an isolated slab with 6 metal-atom layers built from bulk P42/nmc ZrO2 in the (110) orientation (2 adsorbed NH3 per face per 26 Å² surface unit cell, indices based on a 3.6 × 3.6 × 5.2 Å unit cell) was studied in HSE06 on r2SCAN+rVV10 geometries (remark: not checked against measurements; it may have no barrier to the lower form; sensitive to the arrangement of H; only metastable), where its absolute vacuum-level difference between the two surfaces equals 0.01 eV and its IE shift vs. bare film (from bulk E_v, avg. of both faces) equals -2.68 eV. Within r2SCAN on r2SCAN+rVV10 geometries, a vacuum-separated Hf0.5Zr0.5O2 (111) slab containing 5 cation layers and constructed from the monoclinic structure (space group P21/c) (layered Hf/Zr ordering, 1 adsorbed NH3 per face, 49 Å² surface cell) (remark: not checked against measurements; sensitive to the arrangement of H) is found to have an absolute vacuum-level difference between the two surfaces of 0.02 eV. Within r2SCAN+rVV10, a vacuum-separated HfO2 (-111) slab containing 5 cation layers and constructed from the monoclinic structure (space group P21/c) (5 H2O adsorbed on each surface per 44 Å² cell) (remark: not checked against measurements; some molecules are loosely bound and turn easily; sensitive to the arrangement of H) is found to have an absolute vacuum-level difference between the two surfaces of 0.00 eV and an IE shift vs. bare film (from bulk E_v, avg. of both faces) of -0.73 eV. Within LDA on r2SCAN+rVV10 geometries, a free-standing rutile (P42/mnm) TiO2(001) slab with 10 cation layers (2 by 2 cell, each surface having taken up 2 H2O for every 84 Å²) (remark: not checked against measurements; sensitive to the arrangement of H) is found to have an absolute vacuum-level difference between the two surfaces of 0.00 eV.